Simulation summary

| Crystal | Space group | Theory | C<sub>44</sub> [GPa] | C<sub>55</sub> [GPa] | C<sub>66</sub> [GPa] | C<sub>15</sub> [GPa] | C<sub>25</sub> [GPa] | C<sub>35</sub> [GPa] |
|---|---|---|---|---|---|---|---|---|
| monoclinic Al<sub>7</sub>Zn<sub>4</sub>Ca<sub>3</sub> | C2/m | r²SCAN | 55.1 | 37.6 | 42.5 | 3.4 | -3.4 | 1.3 |